Crystal	Symmetry	System	Functional	Result
TiTe (001)	Pnma	10.0 Å thick film	HISS+SOC	near-Fermi-level density of states (DOS, window half-width ≈ 0.2 eV) 0.200 states/eV per atom
Sc4IrPt2Zn	R-3m	neutral Zn vacancy, 32-atom cell	HSE06	near-Fermi-level density of states (DOS, window half-width ≈ 0.4 eV) 0.350 states/eV per atom
ordered Mg₀.₂Zn₀.₈Se (100)	I4̄	13.5 Å thick film	LDA	EA 4.76 eV
Ni₄Ba₁₂SiO₁₅	C2	-	r2SCAN	computed widest band gap in the vicinity of the Fermi level 0.594 eV; computed electronic gap between occupied and empty levels 0.594 eV